Computed values

Task: estimate the r2SCAN with HSE06 band edges result for C at an interstitial site (C(i)) in rhombohedral AlF3 (with the pure elements as reservoirs) (remark: a lower state may be missing; not checked against measurements).
Answer: defect formation enthalpy with the Fermi energy at midgap 6.96 eV and most stable charge state with the Fermi level at midgap 0.00 e

Task: estimate the r2SCAN+rVV10 result for polar orthorhombic (Pca21) HfO2 with Dy on 6.25% of the cation sites and compensating vacancies on 1.56% of the O sites (stress-free, one quasi-random Hf30Dy2O63 cell, single domain, axis 1 the long one and 3 along the polarization as counted from fluorite) (remark: not checked against measurements).
Answer: piezoelectric strain coefficient d33 -2.2 pm/V, piezoelectric strain coefficient d31 -2.0 pm/V, piezoelectric strain coefficient d32 -2.1 pm/V, piezoelectric strain coefficient d15 -2.2 pm/V, piezoelectric strain coefficient d24 6.6 pm/V and film piezoelectric modulus d33,f under substrate clamping, along c -3.54 pm/V

Q: What does LAK on r2SCAN geometries give for an O atom (bonded to 1 In and 3 Zn; 3.95 Å from the defect) at interstitial H (charge -1; as a hydroxyl; nearest metals Zn at 2.5 Å, Ga at 2.6 Å, Ga at 2.6 Å, Zn at 2.7 Å and In at 3.0 Å) in amorphous InGaZnO4 (a-InGaZnO4) (remark: such values missed their lab check; a learned potential made the glass; it may ionize in a larger cell; metals trap two of the electrons, and in HSE06 such forms are almost never as stable as charge +1; includes a lasting rearrangement of the glass)?
A: The ¹⁷O quadrupole coupling constant (C_Q) is 2.96 MHz.

Q: What does LAK on r2SCAN geometries give for an O atom (bonded to 1 In, 1 Ga and 1 Zn; 2.98 Å from the defect) at an O vacancy (charge 0; the missing O was bonded to 2 Ga and 1 Zn; nearest metals Zn at 1.6 Å, Ga at 1.6 Å, Ga at 1.6 Å, Ga at 3.1 Å and Ga at 3.3 Å) in amorphous In-Ga-Zn-O (In:Ga:Zn = 1:2:1) (remark: such values missed their lab check; a learned potential made the glass)?
A: The ¹⁷O quadrupole coupling constant (C_Q) is 5.02 MHz.

Task: estimate the DFT-PBEsol result for W at the coincidence interface of Rh(111) with Ti-terminated TiN(111) (one solute atom per 1.00 nm², matched at 16:13 surface cells, rotated by 13.9°, TiN strained by -0.4% and -0.4%) (remark: not checked against measurements; an idealized interface, with no sites tried inside the TiN).
Answer: lowest segregation energy, referenced to a substitutional site in bulk Rh (negative values favour segregation) 0.18 eV

Task: estimate the PBE0-D3(BJ) result for the gas-phase reaction Si2H6 → SiH4 + SiH2 (remark: the same calculation in ωB97M-V missed its lab check).
Answer: enthalpy change for the reaction at 298 K 246.4 kJ/mol and entropy change of the reaction at 298 K and 1 bar 138 J/(mol K)

Task: estimate the DFT-PBEsol result for a substitutional Hf impurity at the La site next to a missing La atom (Hf(La)–v(La)) in hexagonal La2O3 (in the lowest form on its migration path) (remark: a rival form or path lies close; not checked against measurements).
Answer: lowest principal value of the force dipole tensor at defect charge q = -2, Fermi level at the top of the valence band (positive when it dilates the crystal) -7.0 eV, middle of the three eigenvalues of the elastic dipole P, charge state q = -2, Fermi level pinned at the VBM, P > 0 for expansion 0.0 eV and maximum principal elastic dipole, charge -2, E_F − E_VBM = 0 (positive for expansion) 0.2 eV

Task: estimate the rev-vdW-DF2 result for AlH3(NMe3) adsorbed on bare Mo(110) (coverage 0.89 per nm², reacted: split into AlC3H11N (on Mo) and H (on Mo), 1 Al-H bond opened) (remark: the same calculation in r2SCAN+rVV10 missed its lab check; other products may be lower).
Answer: ΔE_ads, reactive, from the gas phase (exothermic < 0) -3.70 eV

Task: estimate the HSE06 on r2SCAN geometries result for an O atom (bonded to 4 In; 3.39 Å from the defect) at an O vacancy (charge 0; the missing O was bonded to 3 In and 1 Zn; nearest metals In at 1.7 Å, In at 2.1 Å, Zn at 2.4 Å, In at 2.7 Å and Zn at 3.1 Å) in amorphous In-Ga-Zn oxide (In:Ga:Zn = 4:2:3) (remark: such values missed their lab check; a learned potential made the glass; it may ionize in a larger cell).
Answer: ¹⁷O quadrupole coupling constant (C_Q) 2.85 MHz

Task: estimate the transition-state theory with Eckart tunneling on ωB97M-V//ωB97X-D3(BJ) result for the gas-phase silylation Rh(acac)(cod) + SiH4 → Rh(SiH3)(cod) + Hacac (Hacac: acetylacetone (enol), acac: acetylacetonate, cod: 1,5-cyclooctadiene) (remark: not checked against measurements).
Answer: log10 of the bimolecular rate constant in cm³/(molecule·s) at 100 °C (high-pressure limit) -27.7, log10 of the bimolecular rate constant in cm³/(molecule·s) at 200 °C (high-pressure limit) -24.4, log10 of the bimolecular rate constant in cm³/(molecule·s) at 300 °C (high-pressure limit) -22.3 and log10 of the bimolecular rate constant in cm³/(molecule·s) at 400 °C (high-pressure limit) -20.8

Q: What does r2SCAN on r2SCAN+rVV10 geometries give for a Ru atom (in C7H5O2Ru; bonded to 7 C, and to O of the surface) of the adsorbed product of the step O-H* + RuCpEt(CO)2 → O-Ru(C5H5)(CO)2* + C2H6 on silanol-terminated SiO2 (α-cristobalite, (101) face) with 4.9 single ≡Si–OH sites per nm² (coverage 0.61 per nm²) (remark: the product may have lower forms)?
A: The Ru Bader charge (ground state) is 0.92 e, the QTAIM charge of Ru in the presence of the core hole, including the hole's charge is 0.59 e and the Bader electron gain ΔN of the adsorbate in response to core ionization (overestimates the transferred charge) is 0.21.

Q: What does rev-vdW-DF2 give for CH2CNC adsorbed on Ru(0001) already carrying 3.9 CN adsorbates per square nanometre (1.02 nm² cell) (remark: the layer rearranges into a higher form than its reference, and a lower one may exist)?
A: The net QTAIM charge on the adsorbate is -0.76 e, the adsorption-induced work function change is -0.04 eV and the maximum harmonic vibrational wavenumber of the adsorbate is 3075 cm⁻¹.

Q: What does DFT-HSE06 give for the F_O defect in a-Ga-Zn-O (Ga/Zn = 1/5) (mean over 3 sites with 2 Zn around the defect's anion, Fermi level at the conduction band minimum, against ½F2 and ½O2) (remark: a learned potential made the glass; not checked against measurements; some of its traps are shallow in r2SCAN, and may ionise in a larger cell)?
A: The energy of formation for charge state -1 is 0.16 eV.

Task: estimate the binary-encounter-Bethe (BEB) theory on Hartree-Fock orbitals with an ωB97M-V threshold result for gaseous IrCp(CO)(CNMe) (name: carbonyl(cyclopentadienyl)(methyl isocyanide)iridium) (remark: not checked against measurements; Hartree-Fock's electronic state may differ from DFT's).
Answer: total ionisation cross section σ_ion for 50 eV electrons 23.9 Å², total ionisation cross section σ_ion for 70 eV electrons 25.4 Å², total ionisation cross section σ_ion for 100 eV electrons 25.0 Å², total ionisation cross section σ_ion for 200 eV electrons 20.2 Å², total ionisation cross section σ_ion for 500 eV electrons 12.0 Å² and total ionisation cross section σ_ion for 1000 eV electrons 7.35 Å²

Task: estimate the r2SCAN+rVV10 result for wurtzite AlN co-doped with Mg (16.7% of cation sites) and Zr (16.7% of cation sites) ((0001) film at -1% biaxial strain, one quasi-random Al32Mg8Zr8N48 cell, single domain) (remark: not checked against measurements).
Answer: piezoelectric stress constant e33 2.07 C m⁻², piezoelectric stress constant e31 -0.73 C m⁻², piezoelectric stress constant e15 -0.39 C m⁻² and effective thin-film piezoelectric coefficient e31,f -1.71 C m⁻²

Q: What does transition-state theory on rev-vdW-DF2//r2SCAN+rVV10 give for the reaction O-H* + Hf(NMe2)4 → O-Hf(NMe2)3* + HNMe2 (Hf(NMe2)4 = tetrakis(dimethylamido)hafnium) at a full inhibitor layer of trimethoxy(propyl)silane (bound by Si(nPr)(OMe)3 + H* → SiC5H13O2* + CH4O; 2.3 per nm²) on hydroxylated monoclinic ZrO2(-111), with 4.5 bridging OH per nm² (1.33 nm² cell, gas at 10 Pa) (remark: not checked against measurements; from a constrained structure, not a true saddle; the final products' energy is unknown; with estimated vibrations)?
A: The log10 of the net turnover frequency in s⁻¹ at 150 °C, neglecting competing reactions is -50.0, the log10 of the net turnover frequency in s⁻¹ at 250 °C, neglecting competing reactions is -42.0 and the log10 of the net turnover frequency in s⁻¹ at 350 °C, neglecting competing reactions is -36.6.

Q: What does r2SCAN ΔSCF on r2SCAN+rVV10 geometries give for a C atom (in C5MoO5; bonded to O and Mo, and to Pt of the surface; one of 3 alike) of the adsorbed product of the step Mo(CO)6 → Mo(CO)5* + CO* on bare Pt(111) slab (coverage 0.94 per nm²) (remark: not checked against measurements; the program warned about the relaxation's electronic state; the product may have lower forms)?
A: The chemical shift ΔE_b of the C 1s photoelectron line after adding the work function of the surface without adsorbates, taking C attached to O and Mo in gas-phase Mo hexacarbonyl as zero is -2.19 eV, the initial-state part of the C 1s shift (relative to C bonded to O and Mo in gaseous hexacarbonylmolybdenum, after adding the adsorbate-free surface's work function) is 0.37 eV and the final-state (screening) part of the C 1s shift (relative to C bonded to O and Mo in gaseous hexacarbonylmolybdenum, after adding the adsorbate-free surface's work function) is -2.56 eV.

Q: What does r2SCAN + T-matrix and Boltzmann transport give for Y on In's site in zinc-blende InP (space group F-43m) (neutral, 1e20 defects/cm³) (remark: this method missed its lab check)?
A: The relative reduction in κ_ph (300 K) is 57 % and the additional thermal resistivity at 300 K is 21 m K/kW.

Q: What does r2SCAN+rVV10 give for the reaction RuO4 → RuO3* + O* at a full inhibitor layer of hexafluoroacetylacetone (enol) (bound by Hhfac → C5HO2F6* + ½ H2; 2.7 per nm²) on Cu(111) (clean surface) (1.48 nm² cell) (remark: not checked against measurements; the inhibitors move aside, over an unknown barrier)?
A: The energy change of reaction from isolated reactants to adsorbed products is -2.98 eV.

Task: estimate the DFT-HSE06 result for interstitial H in diamond cubic Si (space group Fd-3m) (in the lowest form on its migration path) (remark: the same calculation in r2SCAN missed its lab check).
Answer: lowest principal value of the force dipole tensor at defect charge q = -1, Fermi level at the top of the valence band (positive when it dilates the crystal) -1.3 eV, middle of the three eigenvalues of the elastic dipole P, charge state q = -1, Fermi level pinned at the VBM, P > 0 for expansion 0.8 eV and maximum principal elastic dipole, charge -1, E_F − E_VBM = 0 (positive for expansion) 0.8 eV

Q: What does ωB97M-V//ωB97X-D3(BJ) give for gaseous Nb(SH)2 (name: bis(sulfanyl)niobium)?
A: The lowest-energy spin multiplicity is 4.

Q: What does HSE06 on r2SCAN+rVV10 geometries give for layered hexagonal (held flat) AlN with Mg on 4.17% of the cation sites and O on 4.17% of the anion sites (stress-free, one quasi-random Al46Mg2N46O2 cell) (remark: not checked against measurements)?
A: The ΔE_VBM with respect to the wurtzite phase (aligned at anion sites) is 1.06 eV and the ΔE_c relative to wurtzite (anion-aligned) is 0.37 eV.

Task: estimate the RPBE + harmonic transition-state theory on rescaled rev-vdW-DF2 geometries and vibrations result for B diffusion toward the bulk at the Si-terminated (111) surface of C54 TiSi2 (axes a < b < c, 1.5 B atoms/nm², from its most stable site on the surface to that up to 2.15 Å deep) (remark: not checked against measurements; the clean surface is partly reconstructed).
Answer: log10 of the rate coefficient in 1/s at 200 °C 3.5, log10 of the rate coefficient in 1/s at 300 °C 5.1 and log10 of the rate coefficient in 1/s at 400 °C 6.3

Q: What does r2SCAN+SOC + Boltzmann transport with a constant mean free path give for Li4Sr3Sb4 (space group No. 71) (r2SCAN structure, axes a < b < c) (remark: not checked against measurements; without dispersion, so weakly bound layers or chains may lie too far apart)?
A: The relative resistivity change in a transverse magnetic field (orbital effect, averaged over three axes, B times mean free path of 100 T nm) is 2.6 %, the relative resistivity change in a transverse magnetic field (orbital effect, averaged over three axes, B times mean free path of 1000 T nm) is 120 %, the orbital Δρ/ρ (B ∥ I, three-axis average, Bℓ = 100 T nm) is 0.47 % and the orbital Δρ/ρ (B ∥ I, three-axis average, Bℓ = 1000 T nm) is 5.9 %.